DFT results

Compound, Symmetry, System, Functional, Average distance from each atom to its closest neighbor [Å], Average of the 6 shortest interatomic distances from the Cr site [Å]
Cr1 F6 Tl1, R-3, keeping the MoTlF6 lattice, DFT-PBEsol, 1.900, 1.773